Computed values

TiNbSi [Ima2] / DFT-HSE06 (remark: doubtful: it includes the strain energy of another functional's geometry) / excess enthalpy over a mechanical mixture of I4/mcm Ti2Si and I4/mcm Nb2Si: -24.14 meV per atom